Cu2MgSnSSe3 (Cm), using the Cu2CdSnSSe3 cell parameters by HSE -> theoretical smallest direct gap 1.092 eV